Computed values

| Formula | Space group | Theory | Result |
|---|---|---|---|
| ZrVS$_2$ | P6$_3$/mmc, hexagonal | DFT-r2SCAN | crystal density 5.11 g/cc; crystal binding energy relative to isolated atoms 5.62 eV per atom; density of states at the Fermi level 0.12 per eV per atom |
| Cs$_3$Ni$_2$Cl$_7$ | I4/mmm, tetragonal | DFT-PBE | crystal density 3.78 g/cc; signed distance to the hull of all other phases (positive above) 62 meV per atom; crystal binding energy relative to isolated atoms 3.13 eV per atom |